First-principles data

When the TiGe₂O₆ (001) surface [C2] (17.3 Å thin film) is calculated with GGA-PBE, the ionization energy is 8.3 eV.